trigonal Pt2Ga3(0001) surface (space group P-3m1), 15.6 Å film by DFT-PBE (remark: doubtful: it includes the strain energy of another functional's geometry) => surface energy 0.94 J/m2
orthorhombic Si3C2Ge(110) surface (space group C2221), 4.5 Å film by DFT-PBEsol => surface energy 1.31 J/m2
tetragonal Sr2ZrTiO6(100) surface (space group I4/m), 11.4 Å film by PET-OMat-S (machine-learned potential) => surface energy 0.90 J/m2
tetragonal KCuMnS2(100) surface (space group I-4m2), 3.9 Å film by DFT-PBEsol => surface energy 0.52 J/m2